Simulation summary

With hybrid DFT (HSE06), we obtain for CuGeAsTe [R3m] a free path beyond which half of the heat is carried at 300 K by the Boltzmann equation in HSE06 of 60.1 nm and a share of the heat-carrying phonons' scattering that is by four-phonon collisions at 300 K by the Boltzmann equation in HSE06 of 12.1 %.

Calculations on BaSi6ON8 [Imm2] with hybrid DFT (HSE06) yield a free path beyond which half of the heat is carried at 300 K by the Boltzmann equation in HSE06 of 23.2 nm, a mean lattice thermal conductivity with one isotope of each element at 300 K by the Boltzmann equation in HSE06 of 15.20 W/(m K) and a share of the heat-carrying phonons' scattering that is by four-phonon collisions at 300 K by the Boltzmann equation in HSE06 of 8.9 %.

Calculations on Er2Si4CN6 [P2_1/c] with hybrid DFT (HSE06) yield a free path beyond which half of the heat is carried at 300 K by the Boltzmann equation in HSE06 of 4.1 nm, a mean lattice thermal conductivity with one isotope of each element at 300 K by the Boltzmann equation in HSE06 of 2.62 W/(m K), a share of the heat-carrying phonons' scattering that is by four-phonon collisions at 300 K by the Boltzmann equation in HSE06 of 15.6 % and a lattice thermal conductivity in its best direction at 300 K by the Boltzmann equation in HSE06 of 2.93 W/(m K).

Calculations on Tm2PtN2 [I4/mmm] with hybrid DFT (HSE06) yield a free path beyond which half of the heat is carried at 300 K by the Boltzmann equation in HSE06 of 29.7 nm and a share of the heat-carrying phonons' scattering that is by four-phonon collisions at 300 K by the Boltzmann equation in HSE06 of 10.0 %.